First-principles data

ωB97M(2)//PBE0-D3(BJ) predicts that the gas-phase reaction Ti(NMe2)3(NEt2) → Ti(NMe2)3 + NEt2 (remark: not checked against measurements) has a bond dissociation enthalpy (BDE) at 298 K of 338.6 kJ mol⁻¹.

PBE0-D3(BJ) predicts that the gas-phase reaction ZrI → Zr + I (remark: not checked against measurements; spin-orbit coupling is treated only roughly; a ground state's spin is unsure) has a bond dissociation enthalpy (BDE) at 298 K of 348.8 kJ mol⁻¹ and a reaction entropy at 298 K and 1 bar of 89 J/(mol K).

r2SCAN-D4//PBE0-D3(BJ) gives the gas-phase reaction Hf(NMe2)3 → Hf(NMe2)2 + NMe2 (remark: not checked against measurements) a bond dissociation enthalpy (BDE) at 298 K of 358.3 kJ mol⁻¹.

r2SCAN-D4//PBE0-D3(BJ) predicts that the gas-phase reaction ZnCl(OH) → ZnCl + OH (remark: not checked against measurements) has a bond dissociation enthalpy (BDE) at 298 K of 394.2 kJ mol⁻¹.

ωB97M-V//PBE0-D3(BJ) gives the gas-phase reaction GeH2(PH3) → GeH2 + PH3 (remark: not checked against measurements) a bond dissociation enthalpy (BDE) at 298 K of 77.5 kJ mol⁻¹, a Gibbs energy change on reaction at 298 K and 1 bar of 38 kJ mol⁻¹, a Gibbs energy change on reaction at 500 K and 1 bar of 12 kJ mol⁻¹ and a Gibbs energy change on reaction at 700 K and 1 bar of -13 kJ mol⁻¹.

r2SCAN-D4//PBE0-D3(BJ) predicts that the gas-phase reaction GaMe2(OSiH3) → GaMe(OSiH3) + Me (remark: not checked against measurements) has a bond dissociation enthalpy (BDE) at 298 K of 288.4 kJ mol⁻¹.

ωB97M(2)//PBE0-D3(BJ) predicts that the gas-phase reaction SbMe2(tBu) → SbMe2 + tBu has a bond dissociation enthalpy (BDE) at 298 K of 224.5 kJ mol⁻¹.

ωB97M(2)//PBE0-D3(BJ) predicts that the gas-phase reaction ZrCp(OtBu)3 → ZrCp(OtBu)2 + OtBu (remark: not checked against measurements) has a bond dissociation enthalpy (BDE) at 298 K of 458.6 kJ mol⁻¹.

ωB97M(2)//PBE0-D3(BJ) predicts that the gas-phase reaction In(dmap)3 → In(dmap)2 + dmap (dmap: 1-dimethylamino-2-propoxo) (remark: not checked against measurements) has a bond dissociation enthalpy (BDE) at 298 K of 357.2 kJ mol⁻¹.

r2SCAN-D4//PBE0-D3(BJ) predicts that the gas-phase reaction TiCl3I → TiCl3 + I has a bond dissociation enthalpy (BDE) at 298 K of 256.1 kJ mol⁻¹.

PBE0-D3(BJ) gives the gas-phase reaction Hf(NH2)(NMe2)3 → Hf(NH2)(NMe2)2 + NMe2 (remark: not checked against measurements) a bond dissociation enthalpy (BDE) at 298 K of 369.4 kJ mol⁻¹ and a reaction entropy at 298 K and 1 bar of 182 J/(mol K).

r2SCAN-D4//PBE0-D3(BJ) gives the gas-phase reaction InH → In + H (remark: not checked against measurements; spin-orbit coupling is treated only roughly) a bond dissociation enthalpy (BDE) at 298 K of 236.7 kJ mol⁻¹.

ωB97M-V//PBE0-D3(BJ) predicts that the gas-phase reaction Ti(OMe)3(OEt) → Ti(OMe)3 + OEt (remark: not checked against measurements; unsure, as CCSD(T) disagrees) has a bond dissociation enthalpy (BDE) at 298 K of 372.3 kJ mol⁻¹, a Gibbs energy change on reaction at 298 K and 1 bar of 308 kJ mol⁻¹, a Gibbs energy change on reaction at 500 K and 1 bar of 261 kJ mol⁻¹ and a Gibbs energy change on reaction at 700 K and 1 bar of 214 kJ mol⁻¹.

ωB97M-V//PBE0-D3(BJ) predicts that the gas-phase reaction Zn(SH)2 → Zn(SH) + SH (remark: not checked against measurements) has a bond dissociation enthalpy (BDE) at 298 K of 351.3 kJ mol⁻¹, a Gibbs energy change on reaction at 298 K and 1 bar of 308 kJ mol⁻¹, a Gibbs energy change on reaction at 500 K and 1 bar of 278 kJ mol⁻¹ and a Gibbs energy change on reaction at 700 K and 1 bar of 248 kJ mol⁻¹.

r2SCAN-D4//PBE0-D3(BJ) predicts that the gas-phase reaction Zr(NMe2)3(NEt2) → Zr(NMe2)2(NEt2) + NMe2 (remark: not checked against measurements) has a bond dissociation enthalpy (BDE) at 298 K of 344.8 kJ mol⁻¹.

ωB97M-V//PBE0-D3(BJ) gives the gas-phase reaction Cr(C6H6)(CO)3 → Cr(CO)3 + C6H6 (remark: not checked against measurements; unsure, as CCSD(T) disagrees; a ground state's spin is unsure) a bond dissociation enthalpy (BDE) at 298 K of 264.0 kJ mol⁻¹, a Gibbs energy change on reaction at 298 K and 1 bar of 197 kJ mol⁻¹, a Gibbs energy change on reaction at 500 K and 1 bar of 152 kJ mol⁻¹ and a Gibbs energy change on reaction at 700 K and 1 bar of 107 kJ mol⁻¹.